| compound | symmetry | theory | orbital moment of Fe for c-axis magnetisation [μ_B] | orbital magnetic moment of scandium with spins along the a axis [μ_B] | orbital magnetic moment of zirconium with spins along the a axis [μ_B] | orbital magnetic moment of iron with spins along the a axis [μ_B] |
|---|---|---|---|---|---|---|
| Bi2FeZr3Sc3 | #189 | r2SCAN with spin–orbit coupling | 0.059 | -0.006 | -0.005 | 0.044 |